- CaAuInGa (space group C2/m): r²SCAN unscreened plasma energy of free electrons 4.54 eV, least unscreened plasma energy over polarisations 4.04 eV, lowest plasmon 11.90 eV, plasmonic quality −ε1/ε2 at 633 nm 0.14, sunlight absorbed by an opaque piece 39 %, daylight through a 10 nm film 22 %
- W3TiB4 (space group Pmm2, No. 25): r²SCAN unscreened plasma energy of free electrons 5.40 eV, least unscreened plasma energy over polarisations 4.80 eV, sunlight absorbed by an opaque piece 39 %, daylight through a 10 nm film 23 %, width of hyperbolic range 0.00 eV, mean interband ε2 from 800 to 2500 nm 40
- Ag2LaCa (space group P4/mmm, No. 123): r²SCAN unscreened plasma energy of free electrons 4.91 eV, least unscreened plasma energy over polarisations 4.77 eV, lowest plasmon 10.33 eV, plasmonic quality −ε1/ε2 at 633 nm 0.28, sunlight absorbed by an opaque piece 38 %, daylight through a 10 nm film 42 %
- CuLa (space group Pnma, No. 62): r²SCAN unscreened plasma energy of free electrons 2.69 eV, least unscreened plasma energy over polarisations 2.43 eV, lowest plasmon 10.94 eV, plasmonic quality −ε1/ε2 at 633 nm 0.59, sunlight absorbed by an opaque piece 37 %, daylight through a 10 nm film 29 %
- Pd9ZrTe2 (space group P4/mmm, No. 123): r²SCAN unscreened plasma energy of free electrons 3.11 eV, least unscreened plasma energy over polarisations 2.26 eV, lowest plasmon 12.63 eV, sunlight absorbed by an opaque piece 43 %, daylight through a 10 nm film 18 %, width of hyperbolic range 0.00 eV
- Ga4Zn4Y3 (space group Immm, No. 71): r²SCAN unscreened plasma energy of free electrons 3.20 eV, least unscreened plasma energy over polarisations 2.76 eV, lowest plasmon 13.93 eV, sunlight absorbed by an opaque piece 44 %, daylight through a 10 nm film 17 %, width of hyperbolic range 0.00 eV
- W4NbSi10 (space group I4/mmm, No. 139): r²SCAN unscreened plasma energy of free electrons 3.07 eV, least unscreened plasma energy over polarisations 2.30 eV, sunlight absorbed by an opaque piece 55 %, daylight through a 10 nm film 23 %, width of hyperbolic range 0.00 eV, mean interband ε2 from 800 to 2500 nm 8.9
- Ag4AuSn (space group Amm2): r²SCAN unscreened plasma energy of free electrons 6.47 eV, least unscreened plasma energy over polarisations 5.73 eV, plasmonic quality −ε1/ε2 at 633 nm 1.5, sunlight absorbed by an opaque piece 22 %, daylight through a 10 nm film 32 %, width of hyperbolic range 0.00 eV